First-principles data

At the ωB97M-V/SMD//B3LYP-D4 level, the first transition state in the aqueous oxidation of the Si-C bond of Si(OH)2F-CH3 (a cluster model of a low-k organosilicate) by HO2⁻ (3 further explicit waters, etchant at 1 mol/L, multistep oxidation; at this point: Si-O forms) shows a Wiberg bond order between the central Si and the leaving C of 0.78, an IAO-derived charge of the silicon center of 1.85 e, an IAO atomic charge on the departing C atom of -0.94 e and a Wiberg index of the developing Si···O bond of 0.21.